compound & case & method & remark & result \\
\hline
hydroxylated (0001) surface of α-Al$_2$O$_3$ with a bridging OH density of 15.3 nm⁻² & reaction O-H* + HfI4 → O-HfI3* + HI (first ligand exchange), periodic surface cell, 1.37 nm² & r²SCAN+rVV10 & - & H-I distance at the transition state (a bond that the reaction forms) 1.80 Å; Hf-O distance at the transition state (a bond that the reaction forms) 1.99 Å; O-H distance at the transition state (a bond that the reaction breaks) 1.47 Å; Hf-I distance at the transition state (a bond that the reaction breaks) 3.87 Å; lower bound on the transition state's imaginary frequency 568 cm-1 \\
β-Si$_3$N$_4$(0001) surface with 6.0 NH$_2$/nm² and 6.0 NH/nm² & reaction N-SiH2I* + H → N-SiH2* + HI (ligand's removal by a hydrogen atom; following N-H* + SiH2I2 → N-SiH2I* + HI; the grafted Si is bonded to one NH of the surface), slab area 1.50 nm² per cell & r²SCAN+rVV10 & the saddle may be that of another motion & H-I distance at the transition state (a bond that the reaction forms) 1.62 Å; Si-I distance at the transition state (a bond that the reaction breaks) 4.11 Å \\
amorphous WO$_3$ with 4.1 × 10¹⁴ OH/cm² (model of W native oxide) & reaction O-H* + HfI4 → O-HfI3* + HI, simulation cell cross-section 1.46 nm² & r²SCAN+rVV10 & one patch of a glass that a learned potential made & H-I distance at the transition state (a bond that the reaction forms) 1.70 Å; Hf-O distance at the transition state (a bond that the reaction forms) 2.15 Å; O-H distance at the transition state (a bond that the reaction breaks) 1.52 Å; Hf-I distance at the transition state (a bond that the reaction breaks) 3.17 Å; lower bound on the transition state's imaginary frequency 147 cm-1; zero-point correction to the transition-state energy (relative to the separated reactants) -0.12 eV \\